First-principles data

R32 Ni3S2(01-12) on Pa-3 SrN2O6(110), fit 2 / r²SCAN+rVV10 with HSE06 band edges (remark: this method failed a lab check: a barrier's change between two metals on one substrate) / electron barrier height: 0.851 eV / hole barrier height: 4.93 eV
Pbam Y4C5(110) on I4/mmm CaO2(001) / r²SCAN+rVV10 (remark: this method failed a lab check: work of separation) / interface separation energy: 3.93 J/m^2
MoSeS on HfSe2 / HSE06 with r²SCAN's spin-orbit shift / computed E_g(bottom layer): 1.13 eV / computed E_g(top layer): 1.94 eV
Al(100) [Fm3̄m] on a RuS₂(100) [Pa3̄] substrate / r²SCAN+rVV10 (remark: this method failed a lab check: work of separation) / interface separation energy: 1.95 J/m^2
VH₂(111) [Fm3̄m] on a Zn₂V₂O₇(021) [C2/m] substrate / r²SCAN+rVV10 (remark: this method failed a lab check: work of separation) / interface separation energy: 1.02 J/m^2
Sn(110) [I4₁/amd] on a FeSi(110) [P2₁3] substrate / r²SCAN+rVV10 (remark: this method failed a lab check: work of separation) / interface separation energy: 2.44 J/m^2
Pca21 HfO2(100) on R-3m Sb2Te2Se(0001) / r²SCAN+rVV10 with HSE06 band edges / VBO (film − the substrate): -3.26 eV / CBO (film − the substrate): 2.57 eV
Mo₂GaC(0001) [P6₃/mmc] on a SrZn₂P₂(0001) [P3̄m1] substrate / r²SCAN+rVV10 / minimum atom–atom distance between film and substrate: 2.54 Å / interface dipole (ID): 0.764 eV
Na(110) [Im3̄m] on a NbB₂(0001) [P6/mmm] substrate, fit 4 / r²SCAN+rVV10 / interface separation energy: 2.07 J/m^2 / minimum atom–atom distance between film and substrate: 2.56 Å / Φ(film) − Φ(substrate): -3.41 eV
Ho(0001) [P6₃/mmc]/CaGe₂O₅(101̄) [P1̄] contact, fit 2 / r²SCAN+rVV10 with HSE06 band edges (remark: this method failed a lab check: a barrier's change between two metals on one substrate; 4f levels left out) / electron barrier height: 0.875 eV / hole barrier height: 3.80 eV
InSb(100) [F4̄3m] on an AgInO₂(011̄2) [R3̄m] substrate / r²SCAN+rVV10 / interface separation energy: 0.868 J/m^2 / minimum atom–atom distance between film and substrate: 2.15 Å / interface dipole (ID): -0.148 eV
ScGe(001) [Cmcm] on an InSe(0001) [P6₃/mmc] substrate / r²SCAN+rVV10 / minimum atom–atom distance between film and substrate: 2.80 Å / interface dipole (ID): -0.555 eV
Ag₂BaSnSe₄(010) [I222] with a KHoS₂(0001) [R3̄m] overlayer / r²SCAN+rVV10 with HSE06 band edges (remark: 4f levels left out) / VBO (film − the substrate): 0.609 eV / CBO (film − the substrate): 2.92 eV
Pm-3m SrTl(111) on Cmc21 Zn2PN3(100) / r²SCAN+rVV10 with HSE06 band edges (remark: this method failed a lab check: a barrier's change between two metals on one substrate) / electron barrier height: 2.33 eV / hole barrier height: 1.89 eV
Fm-3m Th(111) on Cc Ga2S3(010) / r²SCAN+rVV10 with HSE06 band edges (remark: this method failed a lab check: a barrier's change between two metals on one substrate) / electron barrier height: 1.00 eV / hole barrier height: 1.97 eV
P42/mnm NiF2(110) on P-4m2 CdZnTe2(100) [zincblende (110)], fit 4 / r²SCAN+rVV10 / interface separation energy: 0.842 J/m^2 / minimum atom–atom distance between film and substrate: 2.30 Å / interface dipole (ID): 1.23 eV